Simulation summary

When Mg2YLu2In (space group No. 156) is calculated with r2SCAN, the ΔEf is -0.28 eV/atom.